Computed values

formula, symmetry, case, functional, remark, Ru-rich activation energy for diffusion via equilibrium vacancies [eV], Al-rich activation energy for diffusion via equilibrium vacancies [eV]
RuAl, "Pm-3m, cubic", "Zn diffusing by the vacancy mechanism, Al-site species + V_Al pair, chemical-potential range cut off by elemental precipitation or spontaneous vacancies, stability against other compounds not imposed", RPBE on r2SCAN geometries, the same calculation in r2SCAN missed its lab check; a structure wasn't relaxed in its final electronic state; an upper bound; the vacancy wasn't relaxed in its final electronic state; diffusion in real samples may be far faster, 5.08, 6.35